Simulation summary

crystal  space group  method  heat of formation [eV/atom]
SnKAs  Pnma  r2SCAN+rVV10  -0.4
In2YbS4  Cccm  r2SCAN  -1.2